DFT results

formula	symmetry	method	remark	formation energy [eV/atom]
Hg3S2Sn3Te4	P4mm, tetragonal	r²SCAN	-	-0.2
Ca2O8Pb3	C2/m, monoclinic	r²SCAN	-	-1.7
AuRhZr	I4mm, tetragonal	MACE-MPA-0 (machine-learned potential)	-	-0.7
NbO4P	C2/c, monoclinic	LDA	doubtful: it includes the strain energy of another functional's geometry	-2.4
InNiSr	Pnma, orthorhombic	PBEsol	-	-0.2
AlCu3In2Pt6	C2/m, monoclinic	HSE06	doubtful: it includes the strain energy of another functional's geometry	-0.6
TiWNi2Si2	P21/m	LAK	doubtful: it includes the strain energy of another functional's geometry	-0.5
Ge5SeSnTe5	Cm, monoclinic	PET-OMat-S (machine-learned potential)	-	-0.2